Q: What does r2SCAN give for a Ga atom (with a share of the trapped electrons; neighbours O at 1.92, 1.93 and 1.96 Å; nearest metal Ga at 2.39 Å; 3.39 Å from the defect) at interstitial H (charge -1; as a hydroxyl; nearest metals Ga at 2.5 Å, Ga at 2.5 Å, Ga at 2.5 Å, Zn at 2.6 Å and Ga at 3.2 Å) in amorphous Ga-Zn-O with Ga:Zn = 5:1 (remark: such values missed their lab check; a learned potential made the glass; metals trap two of the electrons)?
A: The C_Q(⁷¹Ga) is -30.6 MHz and the EFG asymmetry parameter η is 0.17.

Q: What does LAK on r2SCAN geometries give for a Ga atom (bonded to 4 O at 1.83 to 1.91 Å) (the higher in coupling of 2 such) in a-Ga2O3 (defect-free, quenched sample 6) (remark: such values missed their lab check; a learned potential made the glass)?
A: The C_Q(⁷¹Ga) is 27.3 MHz.

Q: What does LAK on r2SCAN geometries give for a Ga atom (bonded to 5 O; 2.94 Å from the defect) at interstitial H (charge -1; as a hydroxyl; nearest metals Zn at 2.4 Å, Zn at 2.4 Å, Zn at 2.4 Å, Zn at 2.7 Å and Ga at 2.9 Å) in amorphous Ga-Zn-O with Ga:Zn = 1:2 (remark: such values missed their lab check; a learned potential made the glass; it may ionize in a larger cell; metals trap two of the electrons, and in HSE06 such forms are almost never as stable as charge +1; includes a lasting rearrangement of the glass)?
A: The C_Q(⁷¹Ga) is -19.5 MHz.

Task: estimate the r2SCAN result for a Ga atom (bonded to 6 O; 3.67 Å from the defect) at interstitial H (charge -1; as H on metal; nearest metals Ga at 1.5 Å, Ga at 2.7 Å, Ga at 2.8 Å, Ga at 2.9 Å and Ga at 3.1 Å) in amorphous In-Ga-O with In:Ga = 1:5 (remark: such values missed their lab check; a learned potential made the glass; usually not the lowest form at this charge; the sign means little, as η is near 1).
Answer: C_Q(⁷¹Ga) 15.7 MHz and EFG asymmetry parameter η 0.99

Task: estimate the HSE06 on r2SCAN geometries result for a Ga atom (bonded to 4 O; 3.93 Å from the defect) at an O vacancy (charge +2; the missing O was bonded to 2 Ga and 1 Zn; nearest metals Ga at 1.9 Å, Zn at 2.1 Å, Ga at 2.6 Å, Ga at 3.4 Å and Ga at 3.4 Å) in amorphous multicomponent oxide with In, Ga and Zn cations in a mole ratio of 1:4:1 (remark: such values missed their lab check; a learned potential made the glass; includes a lasting rearrangement of the glass).
Answer: C_Q(⁷¹Ga) 18.6 MHz

Task: estimate the LAK on r2SCAN geometries result for a Ga atom (bonded to 4 O; 3.84 Å from the defect) at an O vacancy (charge +2; the missing O was bonded to 1 Ga and 3 Zn; nearest metals Ga at 2.2 Å, Zn at 2.7 Å, Zn at 2.8 Å, Zn at 2.8 Å and Zn at 3.1 Å) in amorphous Ga-Zn-O with Ga:Zn = 1:1 (remark: such values missed their lab check; a learned potential made the glass; includes a lasting rearrangement of the glass).
Answer: C_Q(⁷¹Ga) 17.8 MHz

Task: estimate the HSE06 on r2SCAN geometries result for a Ga atom (bonded to 5 O; 3.34 Å from the defect) at interstitial H (charge -1; as H on metal; nearest metals In at 1.9 Å, In at 1.9 Å, Ga at 2.6 Å, In at 3.2 Å and Ga at 3.3 Å) in amorphous In-Ga-O with In:Ga = 2:1 (remark: such values missed their lab check; a learned potential made the glass; usually not the lowest form at this charge; includes a lasting rearrangement of the glass).
Answer: C_Q(⁷¹Ga) -24.4 MHz

Task: estimate the r2SCAN with semicore states result for a Ga atom (bonded to 4 O at 1.82 to 1.90 Å) in amorphous multicomponent oxide with In, Ga and Zn cations in a mole ratio of 1:3:6 (defect-free, quenched sample 8) (remark: such values missed their lab check; a learned potential made the glass).
Answer: C_Q(⁷¹Ga) 11.9 MHz

Task: estimate the LAK on r2SCAN geometries result for a Ga atom (bonded to 4 O and 1 H; to 4 O without the defect; 1.79 Å from the defect) at an O vacancy holding two H (charge 0; as two H on metals; the missing O was bonded to 1 Ga and 3 Zn; nearest metals Zn at 1.7 Å, Zn at 2.0 Å, Ga at 2.3 Å, Zn at 2.9 Å and Ga at 3.2 Å) in amorphous multicomponent oxide with In, Ga and Zn cations in a mole ratio of 1:3:2 (remark: such values missed their lab check; a learned potential made the glass).
Answer: C_Q(⁷¹Ga) -20.5 MHz

Q: What does LAK on r2SCAN geometries give for a Ga atom (bonded to 4 O; to 5 O without the defect; 3.47 Å from the defect) at interstitial H (charge +1; as a hydroxyl; nearest metals Zn at 2.4 Å, Zn at 2.5 Å, Ga at 2.6 Å, Zn at 2.7 Å and Ga at 3.0 Å) in amorphous Ga-Zn-O with Ga:Zn = 2:1 (remark: such values missed their lab check; a learned potential made the glass; includes a lasting rearrangement of the glass)?
A: The C_Q(⁷¹Ga) is -8.4 MHz.

Task: estimate the HSE06 on r2SCAN geometries result for a Ga atom (bonded to 4 O; 3.87 Å from the defect) at interstitial H (charge -1; as a hydroxyl; nearest metals Ga at 2.4 Å, In at 2.8 Å, Ga at 2.9 Å, Ga at 3.1 Å and Ga at 3.4 Å) in amorphous In-Ga oxide (In:Ga = 1:2) (remark: such values missed their lab check; a learned potential made the glass; metals trap two of the electrons, and in HSE06 such forms are almost never as stable as charge +1).
Answer: C_Q(⁷¹Ga) -32.3 MHz

Q: What does LAK on r2SCAN geometries give for a Ga atom (bonded to 4 O; 3.86 Å from the defect) at interstitial H (charge -1; as a hydroxyl; nearest metals Ga at 2.3 Å, Zn at 2.4 Å, In at 2.9 Å, Zn at 3.1 Å and In at 3.3 Å) in amorphous multicomponent oxide with In, Ga and Zn cations in a mole ratio of 2:1:2 (remark: such values missed their lab check; a learned potential made the glass; the structure isn't a minimum in HSE06; metals trap two of the electrons, and in HSE06 such forms are almost never as stable as charge +1; includes a lasting rearrangement of the glass)?
A: The C_Q(⁷¹Ga) is -21.2 MHz.

Task: estimate the HSE06 on r2SCAN geometries result for a Ga atom (neighbours O at 1.80, 1.84 and 1.92 Å; H at 1.59 Å; nearest metal Ga at 2.79 Å; 1.59 Å from the defect) at an O vacancy holding one H (charge -1; as H on metal; the missing O was bonded to 1 In and 2 Ga; nearest metals Ga at 1.9 Å, In at 2.0 Å, Ga at 2.5 Å, Zn at 2.7 Å and In at 3.1 Å) in amorphous multicomponent oxide with In, Ga and Zn cations in a mole ratio of 1:2:1 (remark: such values missed their lab check; a learned potential made the glass; metals trap two of the electrons, and in HSE06 such forms are almost never as stable as charge +1; includes a lasting rearrangement of the glass).
Answer: C_Q(⁷¹Ga) 22.6 MHz and EFG asymmetry parameter η 0.55

Task: estimate the LAK on r2SCAN geometries result for a Ga atom (neighbours O at 1.83, 1.85 and 1.86 Å; H at 1.64 Å; nearest metal In at 3.17 Å; 1.64 Å from the defect) at an O vacancy holding one H (charge -1; as H on metal; the missing O was bonded to 1 In and 2 Ga; nearest metals Ga at 1.7 Å, In at 2.0 Å, Ga at 3.0 Å, Ga at 3.5 Å and Ga at 3.5 Å) in amorphous In-Ga-O with In:Ga = 1:1 (remark: such values missed their lab check; a learned potential made the glass; it may ionize in a larger cell; metals trap two of the electrons, and in HSE06 such forms are almost never as stable as charge +1; includes a lasting rearrangement of the glass).
Answer: C_Q(⁷¹Ga) 13.4 MHz and EFG asymmetry parameter η 0.50

Task: estimate the r2SCAN with semicore states result for a Ga atom (bonded to 4 O at 1.84 to 1.90 Å) in amorphous multicomponent oxide with In, Ga and Zn cations in a mole ratio of 2:1:3 (defect-free, quenched sample 5) (remark: such values missed their lab check; a learned potential made the glass).
Answer: C_Q(⁷¹Ga) -13.7 MHz

Q: What does r2SCAN give for a Ga atom (bonded to 4 O; 2.86 Å from the defect) at interstitial H (charge -1; as a hydroxyl; nearest metals Zn at 2.4 Å, In at 2.6 Å, In at 2.7 Å, Ga at 2.9 Å and Zn at 2.9 Å) in amorphous In-Ga-Zn oxide (In:Ga:Zn = 1:1:2) (remark: such values missed their lab check; a learned potential made the glass; it may ionize in a larger cell; metals trap two of the electrons, and in HSE06 such forms are almost never as stable as charge +1; includes a lasting rearrangement of the glass)?
A: The C_Q(⁷¹Ga) is -10.5 MHz and the EFG asymmetry parameter η is 0.82.

Q: What does LAK on r2SCAN geometries give for a Ga atom (bonded to 5 O; 3.75 Å from the defect) at an O vacancy holding one H (charge +1; as H on metal; the missing O was bonded to 1 Ga and 3 Zn; nearest metals Zn at 1.9 Å, Ga at 2.0 Å, Zn at 2.0 Å, Zn at 2.4 Å and Zn at 3.1 Å) in amorphous Ga-Zn-O with Ga:Zn = 1:5 (remark: such values missed their lab check; a learned potential made the glass)?
A: The C_Q(⁷¹Ga) is 9.1 MHz.